[PBE] BNiPbSiTi5 (No. 6) (remark: doubtful: it includes the strain energy of another functional's geometry): formation energy per atom = -0.4 eV/atom
[LDA] MnP4Rh (No. 10): D(E) averaged from about 0.4 eV below to about 0.4 eV above EF = 0.315 states/eV per atom, DOS spin polarization near EF = -6.73 %, largest on-site spin moment = 0.091 Bohr magnetons
[PBE+D3(BJ)] MgZn2Te3 (P3m1), (11-20) surface, 8.7 Å film: VBM depth below vacuum = 5.4 eV
[SevenNet-l3i5 (machine-learned potential)] In3PSb2 (No. 156): Voigt–Reuss–Hill shear modulus = 16.15 GPa, Young's modulus (Voigt–Reuss–Hill average) = 42.92 GPa, elastic stiffness c11 = 64.20 GPa, elastic stiffness c12 = 31.37 GPa, elastic stiffness c13 = 28.01 GPa, elastic stiffness c33 = 73.89 GPa
[PBEsol] L12 TiZn3 (No. 221): formation energy per atom = -0.2 eV/atom
[PBE] CaO6SrTi2 (100) (No. 121), slab thickness = 10.8 Å: electron affinity χ = 3.5 eV
[PW91] BCMg (11-20) (No. 187), slab thickness = 10.0 Å: D(E) averaged from about 0.2 eV below to about 0.2 eV above EF = 0.194 states/eV per atom
[r²SCAN] O7Sn2Sr3 (No. 63), substitutional Nb impurity at the Sn site, 1-in-4 replacement: unit-cell edge length a = 20.47 Å, cell parameter along the b axis = 5.837 Å, c = 5.751 Å, average bond length at the dopant site (6 nearest neighbors) = 2.044 Å, atomic volume change ΔΩ/Ω0 = 0.306 %
[r²SCAN] anatase IrO2 (I41/amd), neutral Ir interstitial, 30-atom cell, O-rich: formation energy E_f = 5.6 eV
[PBE] RuCoAl12 (Amm2), neutral Al vacancy (next to 9 Al and 2 Ru), 28-atom cell: average nearest-neighbor outward relaxation at the defect site = -0.056 Å, maximum change in position of a host atom = 0.206 Å
[PBEsol0] Al2BiO6Sc (No. 146), substitutional Ge impurity at the Bi site, 1-in-4 replacement (remark: doubtful): calculated widest gap in the density of states around EF = 2.244 eV
[PBE+D3(BJ)] zincblende zinc telluride, substitutional P impurity at the Te site, 1-in-16 replacement (remark: doubtful: it includes the strain energy of another functional's geometry): ΔE_sub = 0.9 eV
[PBEsol] willemite-II trisilicon tetranitride, neutral Si-on-N antisite defect, cell size N_atoms = 28: total spin moment ms of the cell = 1 Bohr magnetons, largest on-site spin moment = 0.226 Bohr magnetons
[HSE06@PBE] β-platinous iodide (001), slab thickness = 10.2 Å: calculated lowest direct bandgap = 1.266 eV
[PET-MAD-S 1.6 (machine-learned potential)] CuPt-ordered In2PAs (R3m), (11-20) surface, 6.3 Å film: surface energy γ = 0.7 J m⁻²
[r²SCAN] AsBaFe2P (100) (No. 107), slab thickness = 3.8 Å: D(E) averaged from about 0.2 eV below to about 0.2 eV above EF = 0.373 states/eV per atom, DOS spin polarization near EF = 22.33 %, largest on-site spin moment = 2.582 Bohr magnetons